{"formula": "CaAu₄Ge", "sg": "Pmma, orthorhombic", "xc": "r2SCAN", "width of the hyperbolic region [eV]": 0.00, "interband ε_2 averaged over 800–2500 nm": 40}